Calculated properties

formula  space group  case  theory  remark  result
surface reaction AlH(CH$_{3}$)$_{2}$* → Al(CH$_{3}$)$_{2}$* + H* over NiAl(110) (Al/Ni termination) at an iPr-dad coverage of 1.2 per nm²  -  1.64 nm² cell, iPr-dad: 1,4-diisopropyl-1,4-diazabutadiene  r2SCAN+rVV10//rev-vdW-DF2  the same calculation in rev-vdW-DF2 missed its lab check on clean surfaces' barriers; the clean surface's cell may differ in width  energy of the transition state less that on the clean surface, both relative to the gas -0.09 eV
monoclinic gallium oxide  -  Pd$_{\mathrm{Ga}}$, on the Ga site with 6 O neighbours at a mean 2.00 Å, net spin 0 μB at charge +1 and 1 μB at charge 0  r²SCAN  the host also self-traps holes; such energies were too low in their lab check  vertical emission energy if radiative (hole capture at charge 0) 0.70 eV; vertical photoionization energy (hole release from charge +1) 2.85 eV
non-crystalline InGaZnO$_{4}$ formed by cooling at 270 kelvin per picosecond  -  O atom (of a hydroxyl; neighbours Ga at 1.85 Å (which has 4 O), Ga at 1.99 Å (5 O); H at 0.982 Å; 0.98 Å from the defect) at interstitial H (charge +1; as a hydroxyl; nearest metals Ga at 2.3 Å, Zn at 2.5 Å, Zn at 2.6 Å, Ga at 2.6 Å and Zn at 2.8 Å)  LAK with a full core hole on r2SCAN geometries  such values missed their lab check; a learned potential made the glass; includes a lasting rearrangement of the glass  shift of the onset of the O K-edge absorption (relative to the same atom without the defect) 2.03 eV; shift of the centroid of the O K-edge absorption (relative to the same atom without the defect) 0.86 eV
TiSi$_{2}$ (titanium disilicide)  Fddd  freestanding 1.24-nm-thick (111)-oriented thin film, with a the shortest axis and c the longest, 20 atomic layers, both faces Si-terminated and cut 0.28 Å above the next Si layer, with 4.4 H atoms/nm² adsorbed in an ordered layer on the top face  r²SCAN  -  height of H above the film's highest atom 0.32 Å; shortest distance from adsorbed H to Si 1.53 Å
GaP (gallium phosphide)  -  diffusion of gallium-site scandium via gallium vacancies, path: the lowest for long-range travel, charge -3  HSE  a rival form or path lies close; not checked against measurements  lowest principal value of the saddle's elastic dipole less the ground state's orientation average (positive if it expands the crystal) -6.6 eV; middle principal value of the saddle's elastic dipole less the ground state's orientation average (positive if it expands the crystal) 0.3 eV; highest principal value of the saddle's elastic dipole less the ground state's orientation average (positive if it expands the crystal) 3.9 eV
clean β-Si$_{3}$N$_{4}$(10$\bar{1}$0) surface  -  surface N atom (bonded to 3 Si; 2.0 Å below the adsorbate-free surface's top heavy atom; N-Si 1.73 to 1.75 Å) beside intact adsorbed O3, coverage 0.76 per nm²  HSE06 ΔSCF on r2SCAN+rVV10 geometries  its lab check passed, but had no case like this; a bond of the surface opens  core-level N 1s binding energy (from the vacuum level of the adsorbate-free surface, calibrated to one measured line) 403.20 eV; core-level N 1s binding-energy shift (relative to the substrate's own line) -0.39 eV
reaction SiH$_{2}$Cl$_{2}$* → SiHCl$_{2}$* + H* on Si-terminated tetragonal WSi$_{2}$(112) precovered with 4.0 N(CH$_{3}$)$_{2}$ per nm²  -  1.24 nm² cell  optB88-vdW//rev-vdW-DF2  the same calculation in rev-vdW-DF2 missed its lab check on clean surfaces' barriers; the barrier may be too high, as the path starts above the reactants' lowest state  activation barrier from the adsorbed reactant 1.00 eV; reverse activation barrier from the separately adsorbed products 1.58 eV; energy of the transition state relative to the gas-phase reactant 0.54 eV
W (tungsten)  Im$\bar{3}$m  Pt_W at the 71° mixed 1/2⟨111⟩ dislocation, Burgers vector 1/2⟨111⟩, line along ⟨111⟩, glide plane (110), one defect per 8.2 Å of line  r2SCAN on PBEsol geometries  this method missed its lab check  binding energy to the dislocation (positive if they attract) 1.30 eV
low-k organosilicate glass (SiCOH) with a 1:1 CH3:Si ratio (Si$_{22}$C$_{22}$O$_{33}$H$_{66}$ supercell)  -  one Kr atom, at one cell's bottleneck, centred 1.75 Å from the nearest atom of the undisturbed glass, closest contact Kr to H 2.79 Å  transition-state theory on r2SCAN+rVV10  not checked against measurements; the glass is a bond-switching model; the barrier is only a lower bound for its path; one of the path's saddles is unconfirmed, so the barrier may be too low; uncertain by an order of magnitude or more; a real film may be far more permeable  log10 of the permeability in mol/(m s Pa) (that cell's, dilute gas, 25 °C) -18.5; log10 of the permeability in mol/(m s Pa) (that cell's, dilute gas, 200 °C) -16.8; log10 of the permeability in mol/(m s Pa) (that cell's, dilute gas, 400 °C) -16.0
CH$_{3}$CHI on Ru(0001) with 2.9 preadsorbed CH$_{2}$CHCH$_{2}$ per nm²  -  1.02 nm² cell  optB88-vdW//rev-vdW-DF2  the same calculation in rev-vdW-DF2 missed its lab check on clean surfaces; an adsorbed state may be short-lived  formation energy (against CH4(g), HI(g) and H2(g)) 0.97 eV; change in adsorption energy from the clean surface (positive if weaker) -1.03 eV
Nb on W's site beside P on S's site in free-standing monolayer 2H-WS2  -  -  rev-vdW-DF2  a lower bound, as the guest's own compounds aren't counted; not checked against measurements  formation energy when neutral (W-rich, with Nb from bcc Nb and P from black P) 0.34 eV; formation energy when neutral (S-rich, with Nb from bcc Nb and P from black P) -0.90 eV
CuAl$_{2}$ (copper dialuminide)  I4/mcm  S at a vacancy of Al near Al on Cu's site  r2SCAN + defect scattering theory  not checked against measurements  residual resistivity in the dilute limit (averaged over directions) 13.5 μΩ cm per at.%; residual resistivity in the dilute limit (along a) 13.9 μΩ cm per at.%; residual resistivity in the dilute limit (along c) 12.7 μΩ cm per at.%
amorphous In-Ga-Zn oxide (In:Ga:Zn = 10:1:1)  -  In atom (bonded to 6 O at 2.09 to 2.31 Å) (the higher in coupling of 2 such), defect-free, quenched sample 5  LAK on r2SCAN geometries  such values missed their lab check, which had only other elements; a learned potential made the glass  quadrupole coupling C_Q of ¹¹⁵In 206 MHz
(001)-oriented polar orthorhombic ZrO$_{2}$ (space group Pca2_1) between short-circuited titanium-terminated TiN(111) electrodes  -  8 cation planes thick, rock-salt TiN strained to fit the film, abrupt single-domain model, polarization counted from cubic fluorite, with 1/2 O added and 1/2 H added for each outermost cation at its top interface, at the top electrode  r2SCAN+rVV10  this method missed its lab check; a band edge is near the Fermi level in r2SCAN+rVV10, so carriers may spill into the film; includes any change in the interface's bonding  effective screening length 0.012 Å
gaseous SbH2(SMe)  -  name: dihydrido(methanethiolato)antimony  binary-encounter-Bethe (BEB) theory on Hartree-Fock orbitals with an ωB97M-V threshold  this method missed its lab check  peak total electron-impact ionization cross section 12.3 Å²
Al1 C1 Ti2  P6$_{3}$/mmc  Nb$_{\mathrm{i}}$  r²SCAN  not checked against measurements; it pushes an atom of Ti off its site  solution energy (against bulk Nb) 2.19 eV
α-quartz SiO2(0001) with 9.7 geminal silanols per nm²  -  band of the Si-O stretch of OH bonded to Si (2 modes per cell) at the reacting site before the step O-H* + HfCl4 → O-HfCl3* + HCl, 1.4 nm² cell  GGA-PBEsol  not checked against measurements; rough, from few k-points  infrared intensity (per cell, summed over both in-plane directions) 1100 km/mol
reaction Co(Me-amd)2* → Co(Me-amd)* + Me-amd* on Si-terminated CoSi2(111) precovered with 8.1 Cl per nm²  -  1.49 nm² cell, Me-amd: N,N'-dimethylacetamidinate  r2SCAN+rVV10//rev-vdW-DF2  the same calculation in rev-vdW-DF2 missed its lab check on clean surfaces' barriers; the surface itself rearranges; includes a transfer of charge that depends on the cell, and is probably overstated; the layer rearranges into a higher form than its reference, and a lower one may exist; only an estimate, as no saddle converged; may be bound too weakly, as this method favours another spin  activation barrier from the adsorbed reactant 3.09 eV
Rh(EtCp)(cod) adsorbed on Rh(211) precovered with 1.1 (EtCp) per nm²  -  1.78 nm² cell, cod: 1,5-cyclooctadiene  r2SCAN+rVV10//rev-vdW-DF2  the same calculation in rev-vdW-DF2 missed its lab check on clean surfaces; an adsorbate's ring lies on the surface, and has nearly left its metal; the slab's lower magnetic state isn't used  adsorption energy (negative if bound) -3.12 eV
aqueous equilibrium [VO(C2HO4)(OH)(H2O)2]⁺ + C2H2O4 ⇌ [VO(C2HO4)(C2H2O4)(OH)(H2O)2]⁺  -  ligand, in any protonation state: oxalate  PBE0-D3(BJ)/SMD//B3LYP-D4 with no outer waters  not checked against measurements, and ωB97M-V/SMD's mean absolute error on binding constants is 9.3 log units  log10 of the equilibrium constant at 25 °C -4.3
GaN (gallium nitride)  -  (F$_{\mathrm{N}}$–Mn$_{\mathrm{Ga}}$) defect complex, in its lowest form at each charge  HSE  not checked against measurements  change in formation energy at a hydrostatic volume change of -1.5% (charge +2, Fermi level at the valence band top) 137 meV; change in formation energy at a hydrostatic volume change of +1.5% (charge +2, Fermi level at the valence band top) -137 meV; change in formation energy at -2% biaxial strain in the (001) plane (charge +2, Fermi level at the valence band top) 538 meV; change in formation energy at +2% biaxial strain in the (001) plane (charge +2, Fermi level at the valence band top) -289 meV; change in formation energy at -1% strain under uniaxial stress along [100] in the most favourable orientation (charge +2, Fermi level at the valence band top) 155 meV; change in formation energy at +1% strain under uniaxial stress along [100] in the most favourable orientation (charge +2, Fermi level at the valence band top) -44 meV
amorphous-phase WO$_{3}$  -  reaction W-O + H2S → W-SH + H-O of one molecule with one W-O bond, at one 1.94 Å bond picked for a low transition state, with the attacked W bonded to 5 O, and the leaving O to 2 W at an angle of 105° to the bond  transition-state theory on r2SCAN+rVV10  not checked against measurements; a learned potential made the glass; other bonds change too; its cells are open ones, with large voids; may be several orders of magnitude too high; the search is unsure in glasses with a metal; the attacked bond doesn't fully break; counted from a lower form of the glass; no tunnelling or back reaction  log10 of the rate per bond in s⁻¹ (in equilibrium with the gas at 1 bar, 25 °C) 2.3
a-InGaO (In:Ga = 3:1)  -  O atom (bonded to 2 In and 1 Ga; 2.36 Å from the defect) at an O vacancy (charge +2; the missing O was bonded to 3 In and 1 Ga; nearest metals In at 2.1 Å, Ga at 2.4 Å, In at 2.5 Å, In at 2.7 Å and Ga at 3.3 Å)  r²SCAN  such values missed their lab check; a learned potential made the glass  quadrupole coupling C_Q of ¹⁷O 5.12 MHz; field-gradient asymmetry η 0.54
a-In–Ga–Zn–O with cation ratio In:Ga:Zn = 1:4:1  -  O atom (bonded to 3 Ga and 1 Zn; to 3 Ga without the defect; 3.20 Å from the defect) at an O vacancy holding two H (charge +2; as one H on metal and a hydroxyl; the missing O was bonded to 1 In, 1 Ga and 1 Zn; nearest metals Ga at 2.1 Å, Zn at 2.2 Å, In at 2.7 Å, Ga at 2.8 Å and Zn at 3.1 Å)  r²SCAN  not checked against measurements; a learned potential made the glass; without the cell's charged background, about 0.2 eV higher per unit of positive charge; with the core hole its sign may differ  initial-state O 1s binding-energy shift (relative to its element's mean in the defect-free film) 0.93 eV; initial-state O 1s binding-energy shift (relative to the same atom without the defect) 0.86 eV